DFT results

At the r2SCAN meta-GGA level, Sr$_{4}$RhZn$_{3}$ [Pmm2, No. 25] shows a bulk modulus of 29 GPa.

At the r2SCAN meta-GGA level, Hf$_{4}$MnPd$_{15}$ [P4/mmm, No. 123] shows a site moments (Mn) of 4.28 μB.